Computed values

We ran r2SCAN on HfAgAuIn in F-43m and found that its mean atoms-in-molecules (AIM) charge on Hf is 1.68 e, its mean atoms-in-molecules (AIM) charge on Ag is -0.69 e, its mean atoms-in-molecules (AIM) charge on Au is -1.34 e and its mean atoms-in-molecules (AIM) charge on In is 0.36 e.
When Hf3NbC2As2 in P3m1 is calculated with r2SCAN, the mean atoms-in-molecules (AIM) charge on Hf is 1.84 e, the mean atoms-in-molecules (AIM) charge on Nb is 1.51 e, the mean atoms-in-molecules (AIM) charge on C is -2.13 e and the mean atoms-in-molecules (AIM) charge on As is -1.38 e.
We ran r2SCAN on Sc5HfPt6 in Immm and found that its mean atoms-in-molecules (AIM) charge on Sc is 1.69 e, its mean atoms-in-molecules (AIM) charge on Hf is 1.87 e and its mean atoms-in-molecules (AIM) charge on Pt is -1.72 e.
We ran r2SCAN on V3CrCo12 in P4/mmm and found that its mean atoms-in-molecules (AIM) charge on V is 1.10 e, its mean atoms-in-molecules (AIM) charge on Cr is 0.77 e and its mean atoms-in-molecules (AIM) charge on Co is -0.34 e.
When IrSe2 (iridium diselenide) in Pnma is calculated with r2SCAN, the mean atoms-in-molecules (AIM) charge on Ir is 0.23 e and the mean atoms-in-molecules (AIM) charge on Se is -0.11 e.
When Nb3WMo in C2/m is calculated with r2SCAN, the mean atoms-in-molecules (AIM) charge on Nb is 0.38 e, the mean atoms-in-molecules (AIM) charge on W is -0.67 e and the mean atoms-in-molecules (AIM) charge on Mo is -0.47 e.
When BaHfSe2S in P4/mmm is calculated with r2SCAN+rVV10, the mean atoms-in-molecules (AIM) charge on Ba is 1.55 e, the mean atoms-in-molecules (AIM) charge on Hf is 2.17 e, the mean atoms-in-molecules (AIM) charge on Se is -1.23 e and the mean atoms-in-molecules (AIM) charge on S is -1.26 e.
When Ca2MnPd4Ge3 in P-4m2 is calculated with r2SCAN, the mean atoms-in-molecules (AIM) charge on Ca is 1.44 e, the mean atoms-in-molecules (AIM) charge on Mn is 0.72 e, the mean atoms-in-molecules (AIM) charge on Pd is -0.82 e and the mean atoms-in-molecules (AIM) charge on Ge is -0.10 e.
When In2Nb3F9 in C2/m is calculated with r2SCAN, the mean atoms-in-molecules (AIM) charge on In is 0.91 e, the mean atoms-in-molecules (AIM) charge on Nb is 1.67 e and the mean atoms-in-molecules (AIM) charge on F is -0.76 e.
When Ni7Ga2Ge2 in P-6m2 is calculated with r2SCAN, the mean atoms-in-molecules (AIM) charge on Ni is -0.17 e, the mean atoms-in-molecules (AIM) charge on Ga is 0.41 e and the mean atoms-in-molecules (AIM) charge on Ge is 0.18 e.
We ran r2SCAN+rVV10 on Fr3H2Br in P-3m1 and found that its mean atoms-in-molecules (AIM) charge on Fr is 0.79 e, its mean atoms-in-molecules (AIM) charge on H is -0.76 e and its mean atoms-in-molecules (AIM) charge on Br is -0.83 e.
When HfZrNi10 in Pmmm is calculated with r2SCAN, the mean atoms-in-molecules (AIM) charge on Hf is 1.81 e, the mean atoms-in-molecules (AIM) charge on Zr is 1.77 e and the mean atoms-in-molecules (AIM) charge on Ni is -0.36 e.
We ran r2SCAN+rVV10 on Rb3CeSc2S6 in C2/m and found that its mean atoms-in-molecules (AIM) charge on Rb is 0.79 e, its mean atoms-in-molecules (AIM) charge on Ce is 1.87 e, its mean atoms-in-molecules (AIM) charge on Sc is 1.90 e and its mean atoms-in-molecules (AIM) charge on S is -1.34 e.
When YPt5Ge in P4/mmm is calculated with r2SCAN, the mean atoms-in-molecules (AIM) charge on Y is 1.81 e, the mean atoms-in-molecules (AIM) charge on Pt is -0.52 e and the mean atoms-in-molecules (AIM) charge on Ge is 0.80 e.
When Zr6FeAl2 in P-62m is calculated with r2SCAN, the mean atoms-in-molecules (AIM) charge on Zr is 0.83 e, the mean atoms-in-molecules (AIM) charge on Fe is -2.03 e and the mean atoms-in-molecules (AIM) charge on Al is -1.48 e.
When NaPrGeS4 in P21/m is calculated with r2SCAN, the mean atoms-in-molecules (AIM) charge on Na is 0.90 e, the mean atoms-in-molecules (AIM) charge on Pr is 2.00 e, the mean atoms-in-molecules (AIM) charge on Ge is 1.41 e and the mean atoms-in-molecules (AIM) charge on S is -1.08 e.
When MnFe2SnC in C2/m is calculated with r2SCAN, the mean atoms-in-molecules (AIM) charge on Mn is 0.71 e, the mean atoms-in-molecules (AIM) charge on Fe is 0.49 e, the mean atoms-in-molecules (AIM) charge on Sn is -0.17 e and the mean atoms-in-molecules (AIM) charge on C is -1.52 e.
We ran r2SCAN on CrGeON in Pmc2_1 and found that its mean atoms-in-molecules (AIM) charge on Cr is 0.84 e, its mean atoms-in-molecules (AIM) charge on Ge is 2.14 e, its mean atoms-in-molecules (AIM) charge on O is -1.35 e and its mean atoms-in-molecules (AIM) charge on N is -1.64 e.
We ran r2SCAN on NaRaScSi2O7 in P2_1/m and found that its mean atoms-in-molecules (AIM) charge on Na is 0.90 e, its mean atoms-in-molecules (AIM) charge on Ra is 1.66 e, its mean atoms-in-molecules (AIM) charge on Sc is 2.18 e, its mean atoms-in-molecules (AIM) charge on Si is 3.31 e and its mean atoms-in-molecules (AIM) charge on O is -1.62 e.
When Y2Pt2Al in Immm is calculated with r2SCAN, the mean atoms-in-molecules (AIM) charge on Y is 1.70 e, the mean atoms-in-molecules (AIM) charge on Pt is -2.28 e and the mean atoms-in-molecules (AIM) charge on Al is 1.16 e.
When Ag3Sn2GeTe6 in C2/m is calculated with r2SCAN+rVV10, the mean atoms-in-molecules (AIM) charge on Ag is 0.20 e, the mean atoms-in-molecules (AIM) charge on Sn is 0.76 e, the mean atoms-in-molecules (AIM) charge on Ge is 0.44 e and the mean atoms-in-molecules (AIM) charge on Te is -0.43 e.
We ran r2SCAN+U on CuCo(SO4)2 in P2_1/c and found that its mean atoms-in-molecules (AIM) charge on Cu is 1.34 e, its mean atoms-in-molecules (AIM) charge on Co is 1.53 e, its mean atoms-in-molecules (AIM) charge on S is 4.10 e and its mean atoms-in-molecules (AIM) charge on O is -1.38 e.
When SrPd3AgIn in P-6m2 is calculated with r2SCAN, the mean atoms-in-molecules (AIM) charge on Sr is 1.43 e, the mean atoms-in-molecules (AIM) charge on Pd is -0.54 e, the mean atoms-in-molecules (AIM) charge on Ag is -0.21 e and the mean atoms-in-molecules (AIM) charge on In is 0.41 e.
We ran r2SCAN+rVV10 on Na3Sc3ZrTe8 in R-3m and found that its mean atoms-in-molecules (AIM) charge on Na is 0.85 e, its mean atoms-in-molecules (AIM) charge on Sc is 1.71 e, its mean atoms-in-molecules (AIM) charge on Zr is 1.86 e and its mean atoms-in-molecules (AIM) charge on Te is -1.19 e.
When AgZn2 in C2/m is calculated with r2SCAN, the mean atoms-in-molecules (AIM) charge on Ag is -0.27 e and the mean atoms-in-molecules (AIM) charge on Zn is 0.14 e.
We ran r2SCAN on BaPt2Si2 in C2/c and found that its mean atoms-in-molecules (AIM) charge on Ba is 1.35 e, its mean atoms-in-molecules (AIM) charge on Pt is -1.75 e and its mean atoms-in-molecules (AIM) charge on Si is 1.07 e.
We ran r2SCAN+rVV10 on KCaLaCl6 in P-31c and found that its mean atoms-in-molecules (AIM) charge on K is 0.88 e, its mean atoms-in-molecules (AIM) charge on Ca is 1.60 e, its mean atoms-in-molecules (AIM) charge on La is 2.13 e and its mean atoms-in-molecules (AIM) charge on Cl is -0.77 e.
When Zr4MnPd3 in P4/mmm is calculated with r2SCAN, the mean atoms-in-molecules (AIM) charge on Zr is 1.33 e, the mean atoms-in-molecules (AIM) charge on Mn is -0.87 e and the mean atoms-in-molecules (AIM) charge on Pd is -1.48 e.
When Fe2Ni9Ag in P4/mmm is calculated with r2SCAN, the mean atoms-in-molecules (AIM) charge on Fe is 0.52 e, the mean atoms-in-molecules (AIM) charge on Ni is -0.09 e and the mean atoms-in-molecules (AIM) charge on Ag is -0.18 e.
We ran r2SCAN+rVV10 on CsLiThTe3 in Cmcm and found that its mean atoms-in-molecules (AIM) charge on Cs is 0.78 e, its mean atoms-in-molecules (AIM) charge on Li is 0.87 e, its mean atoms-in-molecules (AIM) charge on Th is 2.06 e and its mean atoms-in-molecules (AIM) charge on Te is -1.24 e.
We ran r2SCAN+U on NaV2O5 in Pmn2_1 and found that its mean atoms-in-molecules (AIM) charge on Na is 0.90 e, its mean atoms-in-molecules (AIM) charge on V is 2.22 e and its mean atoms-in-molecules (AIM) charge on O is -1.07 e.
When YCoGe in P4/nmm is calculated with r2SCAN, the mean atoms-in-molecules (AIM) charge on Y is 1.59 e, the mean atoms-in-molecules (AIM) charge on Co is -0.39 e and the mean atoms-in-molecules (AIM) charge on Ge is -1.21 e.